First-principles data

formula; space group; method; magnetic moment [μB per atom]
hexagonal lithium oxide; P-62m, No. 189; r²SCAN; 0.00
rhombohedral cesium tin fluoride; R-3, No. 148; rev-vdW-DF2; 0.00
monoclinic La3FeGe5; C2/m, No. 12; r²SCAN; 0.29
tetragonal U2BC2; I4/mmm, No. 139; r²SCAN; 0.00
tetragonal RbAgH2; I-42d, No. 122; r²SCAN; 0.00
CsNbN2; Fd-3m; r²SCAN; 0.00
triclinic Fe5O6; P-1, No. 2; r2SCAN+U; 0.00
rhombohedral BaThI6; R3, No. 146; r²SCAN; 0.00
triclinic RbBi2F7; P1, No. 1; r2SCAN+rVV10; 0.00
cubic Ta2ReRh; Fm-3m, No. 225; r²SCAN; 0.00
RbBF4; F-43m; r²SCAN; 0.00
CaSiB2O6; C2/c; PBE; 0.00
hexagonal LiPd; P-6m2, No. 187; PBE; 0.00
tetragonal Cs9GdTe6; I-4, No. 82; PBE; 0.44
rhombohedral Ac2TeI2; R-3m, No. 166; r2SCAN+rVV10; 0.00
Rb2Zn3Ga3As6; R32; r2SCAN+rVV10; 0.00
tetragonal Sr2PtH2; I4/mmm, No. 139; r2SCAN+rVV10; 0.00
cubic MgAu; Fd-3m, No. 227; PBE; 0.00
MnF3; P2/c; r2SCAN+U+rVV10; 1.00
tetragonal Ba3In2S5Cl2; I4/mmm, No. 139; r2SCAN+rVV10; 0.00
tetragonal La4Mn3O12; I4/m, No. 87; PBEsol; 0.16
MgB2C2; Pnnm; HSE06; 0.00
rhombohedral RhBO3; R-3c, No. 167; r2SCAN+rVV10; 0.00
LiPb3; Pm-3m; r²SCAN; 0.00